Compound	Space group	System	Theory	Remark	Result
β-silicon nitride	-	Crᵢ center, most stable configuration on the diffusion path	HSE	the supercell may bias an open shell's anisotropy; not checked against measurements	min eig(Pij), elastic dipole tensor, q = +1, EF − E_VBM = 0 (positive for expansion) 1.8 eV; elastic dipole tensor, middle principal component, q = +1, EF at VBM, positive if the defect expands the lattice 6.6 eV; maximum principal elastic dipole, charge +1, EF − E_VBM = 0 (positive for expansion) 6.6 eV
4H-SiC	P63mc	Se on C's site, in its lowest form at each charge	HSE	not checked against measurements	minimum principal component of the elastic dipole tensor for q = 0 (positive = expansive) 19.1 eV; median of the three elastic dipole tensor eigenvalues for the defect with charge 0 (positive when the crystal tends to expand) 20.1 eV; largest principal value of the elastic dipole tensor in charge state 0 (positive for lattice expansion) 24.6 eV
monoclinic HfO2	P21/c	Tc on Hf's site, in its lowest form at each charge	HSE	the supercell may bias an open shell's anisotropy; not checked against measurements	min eig(Pij), elastic dipole tensor, q = -1, EF − E_VBM = 0 (positive for expansion) -5.2 eV; elastic dipole tensor, middle principal component, q = -1, EF at VBM, positive if the defect expands the lattice 0.3 eV; maximum principal elastic dipole, charge -1, EF − E_VBM = 0 (positive for expansion) 5.1 eV
silicon	-	As_Si-V_Si, most stable configuration on the diffusion path	r²SCAN	a rival form or path lies close; this method missed its lab check	minimum principal component of the elastic dipole tensor for q = 0 (positive = expansive) -20.7 eV; median of the three elastic dipole tensor eigenvalues for the defect with charge 0 (positive when the crystal tends to expand) -4.8 eV; largest principal value of the elastic dipole tensor in charge state 0 (positive for lattice expansion) 0.9 eV